Calculated properties

With r2SCAN, of the electrons alone, at long wavelengths, we obtain for KLuS2 (R-3m) a refractive index of 2.128 and a birefringence Δn of 0.256. With r2SCAN, of the electrons alone, at long wavelengths, we obtain for PbBi2S4 (R-3m, rhombohedral) a refractive index of 3.311 and a birefringence Δn of 0.899.